Calculated properties

## BaYNiSe₃ (space group Cmcm)
r2SCAN+rVV10 results
E_F-referenced center of mass of the occupied Se 4p partial DOS: -3.46 eV

## NaHfO(AsO4) (space group C2/c)
DFT-r2SCAN results
principal EFG component V_zz at the Na site: -1.62 ×10²¹ V/m²
Na quadrupolar asymmetry parameter η_Q: 0.76
Na quadrupolar coupling magnitude: 4.08 MHz
highest nuclear quadrupole resonance frequency of sodium: 2.22 MHz
principal EFG component V_zz at the Hf site: -49.5 ×10²¹ V/m²
Hf quadrupolar asymmetry parameter η_Q: 0.18